Calculated properties

| Formula | Space group | Theory | Remark | E_form [eV per atom] | experiment |
|---|---|---|---|---|---|
| Na2ZnSnS4 | I-42m, No. 121 | HSE06 | - | -0.88 | - |
| tetragonal silver indium selenide | - | PET-MAD-S 1.6+D3(BJ) (machine-learned potential) | - | -0.50 | formation enthalpy = -241.8 kJ/mol |
| CuIn | P6/mmm, No. 191 | r²SCAN | - | -0.05 | - |
| Ti2PdSi2 | P4/mbm, No. 127 | PBEsol | - | -0.87 | - |
| ordered V3Te0.5Se0.5 | Pm-3, No. 200 | SCAN | doubtful: it includes the strain energy of another functional's geometry | -0.23 | - |
| In5GaN3PAs2 | Cm | PBEsol | - | 0.02 | - |
| YPtZnAl2 | I4mm, No. 107 | PBEsol | - | -0.77 | - |
| Ge13Si | R3, No. 146 | BEEF-vdW | - | 0.01 | - |